Simulation summary

DFT (r2SCAN) run on rhombohedral perovskite LaAlO₃, point defect Ni_Al, in its lowest form at each charge (remark: not checked against measurements) finished: (0/-) thermodynamic transition level above the valence band edge = 1.26 eV
harmonic transition-state theory on RPBE//rev-vdW-DF2 run on dissociation of one CH₃CH(CH₂)CH₃ ligand from adsorbed Al(CH₃CH(CH₂)CH₃)3, giving Al(CH₃CH(CH₂)CH₃)2* and CH₃CH(CH₂)CH₃*, on Al/Sc-terminated Al₃Sc(111) at an I precoverage of 5.4 nm⁻², 2.03 nm² cell (remark: the saddle has no imaginary mode on a rigid slab; may be too fast, as any rise to the separated fragments isn't counted; the reactant is unbound in this method, so this means little) finished: log10 of the forward rate constant in s⁻¹ at 200 °C = -5.4, log10 of the forward rate constant in s⁻¹ at 300 °C = -2.4, log10 of the forward rate constant in s⁻¹ at 400 °C = -0.3
DFT (r2SCAN) run on Si (#227), Pd on an interstitial site at the Shockley partial with a 30° angle between Burgers vector and dislocation line, Burgers vector 1/6⟨112⟩, line along ⟨110⟩, glide plane (111), core structure: glide set, with its core atoms paired along the line, one defect per 15.4 Å of line finished: distance between Pd and its closest neighboring atom at the core, charge 0 = 2.35 Å, q_Löwdin(Pd) at the dislocation core, defect charge q = 0 = 0.39 e, lowest-energy site to core center distance (q = 0) = 1.1 Å, excess Voronoi volume, in the undecorated dislocation core, of the lowest-energy site for defect charge 0 = 3.7 %
r2SCAN+rVV10//rev-vdW-DF2 run on Rh–acac bond scission Rh(acac)* → Rh* + acac* on the (100) surface of rhodium, acac: acetylacetonate (remark: this method puts whole depositions too far uphill) finished: surface reaction energy ΔE, each adsorbate in its own cell = 0.14 eV